Computed values

formula & symmetry & case & method & remark & average electron effective mass [mₑ] \\
\hline
tetragonal YScInN3 & No. 107 & (110) plane strained biaxially by +3% & PBE & - & 0.16 \\
orthorhombic Ga3PAs2 & No. 25 & (100) plane strained biaxially by +3% & GLLB-SC & - & 0.05 \\
SrLaZnTaO6 & F-43m & - & PBE & doubtful & 7.92 \\
tetragonal Sr3Sn2O7 & No. 139 & - & PBEsol & - & 0.32 \\
Sc2Ge2Te5 & P-3m1 & - & rev-vdW-DF2 & - & 0.50 \\
LiSbCr4O8 & Imm2 & - & PBE & - & 0.86 \\
trigonal Mg3Zn3SSe5 & No. 156 & constrained to the Cd3Zn3SSe5 lattice & LAK & - & 0.22 \\
orthorhombic ScInGaN3 & No. 44 & - & LDA & - & 0.21 \\
La2ScYO6 & P4/mmm & - & LDA & - & 0.76 \\
monoclinic Zr2TiGeO8 & No. 8 & at p = 20 GPa & PBEsol & doubtful & 1.64 \\
tetragonal H2S & No. 102 & - & r2SCAN+D3(BJ) & - & 0.75 \\
tetragonal Li2S & No. 136 & - & LDA+SOC & - & 0.47 \\
trigonal Sc3InGa2N6 & No. 156 & - & LDA & - & 0.44 \\
tetragonal Hf2ZrSiO8 & No. 119 & - & r2SCAN & - & 0.62 \\
monoclinic TiSn3S4Se4 & No. 8 & - & SCAN & - & 0.49 \\
trigonal Be2AsI & No. 156 & - & PBE+D3(BJ) & - & 0.40 \\